Q: What does r²SCAN give for LaHf2Sn in Cmcm, No. 63?
A: The log moment slope with log volume is -0.26 and the hydrostatic bulk modulus is 74.2 GPa.

Q: What does r²SCAN give for ZnCr5Se8 in F-43m, No. 216 (remark: elastically unstable)?
A: The density is 5.38 g/cm³.

Q: What does r²SCAN give for platinum diarsenide in Pnnm, No. 58?
A: The nearest neighbours (As–As) is 2.44 Å and the nearest neighbours (Pt–As) is 2.49 Å.

Q: What does r²SCAN give for TiTaNb14 in Cmmm?
A: The mean Bader charge (Ti) is 0.95 e, the mean Bader charge (Ta) is -0.31 e and the mean Bader charge (Nb) is -0.05 e.

Q: What does r2SCAN+U give for LiNiPdO4 in Imma, No. 74?
A: The quadrupole coupling size (Ni) is 24.2 MHz and the highest NQR line (Ni) is 12.2 MHz.

Task: estimate the r²SCAN result for FeCo4Pt3 in Immm.
Answer: bulk modulus 222 GPa

Task: estimate the r²SCAN result for Y2Pd2Au in P4/mbm, No. 127.
Answer: nearest neighbours (Pd–Pd) 2.75 Å, nearest neighbours (Y–Pd) 2.79 Å and nearest neighbours (Pd–Au) 2.97 Å

Q: What does HSE06 give for Sr2HfSnO6 in P21/c, No. 14?
A: The computed least direct gap is 6.02 eV, the computed band gap with spin-orbit coupling is 5.96 eV and the computed least direct gap with spin-orbit coupling is 6.02 eV.

Q: What does r²SCAN give for Ag2ZnIn2 in C2/c, No. 15?
A: The nearest neighbours (Ag–Zn) is 2.69 Å and the nearest neighbours (Zn–In) is 2.88 Å.

Task: estimate the r²SCAN result for CaLaMg4Ir2 in Amm2, No. 38.
Answer: elastic constant (C11) 91.8 GPa, elastic constant (C12) 53.1 GPa, elastic constant (C13) 35.8 GPa, elastic constant (C22) 98.5 GPa, elastic constant (C23) 46.2 GPa and elastic constant (C33) 92.5 GPa

Task: estimate the r2SCAN+rVV10 result for RbGdMgTe3 in Cmcm, No. 63.
Answer: mean Bader charge (Rb) 0.81 e, mean Bader charge (Gd) 1.77 e, mean Bader charge (Mg) 1.59 e and mean Bader charge (Te) -1.39 e

Task: estimate the r2SCAN+rVV10 result for La6As5S in C2/m, No. 12.
Answer: mean Bader basin volume (La) 22.9 Å³, mean Bader basin volume (As) 35.3 Å³ and mean Bader basin volume (S) 30.9 Å³